{"compound": "Nb4Mo8IrRh3", "space_group": "Cm", "method": "DFT-HSE06", "D(E) averaged from about 0.4 eV below to about 0.4 eV above EF [states/eV per atom]": 0.749}
{"compound": "NaLaNiCuAs2", "space_group": "P-6m2", "system": "-0.8% biaxial strain in the (0001) plane", "method": "DFT-HSE06", "D(E) averaged from about 0.4 eV below to about 0.4 eV above EF [states/eV per atom]": 0.267, "E_strain [meV per atom]": 1.636, "average in-plane stress (σxx + σyy)/2 (tensile > 0) [GPa]": -1.631}
{"compound": "ZrIrSi", "space_group": "Pnma", "method": "BLYP", "D(E) averaged from about 0.4 eV below to about 0.4 eV above EF [states/eV per atom]": 0.546}
{"compound": "ZrTaMo2S8", "space_group": "Pmm2", "system": "-1% biaxial strain in the (010) plane", "method": "vdW-DF-C09", "D(E) averaged from about 0.4 eV below to about 0.4 eV above EF [states/eV per atom]": 0.522}
{"compound": "Pb3ZnHg2Te6", "space_group": "Cmmm", "method": "DFT-r2SCAN", "D(E) averaged from about 0.4 eV below to about 0.4 eV above EF [states/eV per atom]": 0.289}
{"compound": "Ti3TaCo4Al4", "space_group": "Pmm2", "system": "+1% biaxial strain in the (001) plane, other dimensions held", "method": "OFR2", "D(E) averaged from about 0.4 eV below to about 0.4 eV above EF [states/eV per atom]": 1.014}
{"compound": "Co3GeSi", "space_group": "Cmcm", "system": "spins ferromagnetic", "method": "DFT (LDA)", "D(E) averaged from about 0.4 eV below to about 0.4 eV above EF [states/eV per atom]": 0.853, "spin polarization ratio near the Fermi energy [%]": -14.20, "highest spin moment of any atom [Bohr magnetons]": 0.425}
{"compound": "MgNi8", "space_group": "I4/mmm", "system": "no spin", "method": "DFT-PBEsol", "D(E) averaged from about 0.4 eV below to about 0.4 eV above EF [states/eV per atom]": 2.025, "E − E(FM start) [meV per Ni atom]": 20.26}
{"compound": "CdGeTeO6", "space_group": "P-31m", "method": "r2SCAN+D3(BJ)", "D(E) averaged from about 0.4 eV below to about 0.4 eV above EF [states/eV per atom]": 0.562}
{"compound": "Y2Pt", "space_group": "Pnma", "method": "TPSS", "D(E) averaged from about 0.4 eV below to about 0.4 eV above EF [states/eV per atom]": 0.947}
{"compound": "Ti8Ir3Cu5", "space_group": "P4mm", "system": "on the lattice of Ti8Co3Cu5", "method": "DFT-HSE06", "D(E) averaged from about 0.4 eV below to about 0.4 eV above EF [states/eV per atom]": 0.543}
{"compound": "ordered Ge1.25Si1.75C", "space_group": "Pm", "system": "at 15 GPa", "method": "DFT-r2SCAN", "D(E) averaged from about 0.4 eV below to about 0.4 eV above EF [states/eV per atom]": 0.098}
{"compound": "Nb3Mo13", "space_group": "Amm2", "system": "at 20 GPa", "method": "GAM", "D(E) averaged from about 0.4 eV below to about 0.4 eV above EF [states/eV per atom]": 0.521}
{"compound": "Ta2P", "space_group": "Pnma", "method": "rev-vdW-DF2", "D(E) averaged from about 0.4 eV below to about 0.4 eV above EF [states/eV per atom]": 0.560}
{"compound": "TaMo3Se3Te5", "space_group": "P3m1", "method": "DFT-r2SCAN", "D(E) averaged from about 0.4 eV below to about 0.4 eV above EF [states/eV per atom]": 0.268}
{"compound": "Hf2ZrPd4Ge2Si2", "space_group": "Immm", "method": "DFT-r2SCAN", "D(E) averaged from about 0.4 eV below to about 0.4 eV above EF [states/eV per atom]": 0.297, "Voigt–Reuss–Hill shear modulus [GPa]": 86.94, "polycrystalline Young's modulus (Hill) [GPa]": 223.2, "polycrystalline Poisson's ratio ν (Hill average)": 0.284, "speed of sound (longitudinal, polycrystalline) [km s⁻¹]": 5.382, "isotropic aggregate VS [km s⁻¹]": 2.958}
{"compound": "HfTiVTa2C5", "space_group": "Pm", "system": "+2.4% biaxial strain in the (001) plane", "method": "DFT (LDA)", "D(E) averaged from about 0.4 eV below to about 0.4 eV above EF [states/eV per atom]": 0.344}
{"compound": "V2Mn2FeAl", "space_group": "Cmcm", "method": "DFT-PBEsol", "D(E) averaged from about 0.4 eV below to about 0.4 eV above EF [states/eV per atom]": 1.195, "spin polarization ratio near the Fermi energy [%]": 25.93, "Voigt–Reuss–Hill shear modulus [GPa]": 88.89, "polycrystalline Young's modulus (Hill) [GPa]": 234.2, "highest spin moment of any atom [Bohr magnetons]": 1.469, "polycrystalline Poisson's ratio ν (Hill average)": 0.318}
{"compound": "MnIr3O8", "space_group": "R-3m", "method": "rev-vdW-DF2", "D(E) averaged from about 0.4 eV below to about 0.4 eV above EF [states/eV per atom]": 0.695, "spin polarization ratio near the Fermi energy [%]": 1.39, "highest spin moment of any atom [Bohr magnetons]": 2.835}
{"compound": "Hf3NbS8", "space_group": "R-3m", "method": "DFT (LDA)", "D(E) averaged from about 0.4 eV below to about 0.4 eV above EF [states/eV per atom]": 0.305}
{"compound": "Ir21B6Sn2", "space_group": "Fm-3m", "system": "at 20 GPa", "method": "DFT-PBEsol", "D(E) averaged from about 0.4 eV below to about 0.4 eV above EF [states/eV per atom]": 0.609}
{"compound": "MnPd5", "space_group": "Amm2", "system": "+1.5% uniaxial strain along [100]", "method": "DFT-PBEsol", "D(E) averaged from about 0.4 eV below to about 0.4 eV above EF [states/eV per atom]": 1.280, "E_strain [meV per atom]": 1.927, "tension-positive uniaxial stress [GPa]": 2.926}
{"compound": "InB7P6As2", "space_group": "P3m1", "system": "+0.8% biaxial strain in the (0001) plane", "method": "DFT (LDA)", "D(E) averaged from about 0.4 eV below to about 0.4 eV above EF [states/eV per atom]": 0.118}
{"compound": "Sr3Ru2O7", "space_group": "I4/mmm", "method": "DFT-PBEsol", "D(E) averaged from about 0.4 eV below to about 0.4 eV above EF [states/eV per atom]": 0.473, "spin polarization ratio near the Fermi energy [%]": -14.21, "highest spin moment of any atom [Bohr magnetons]": 1.166}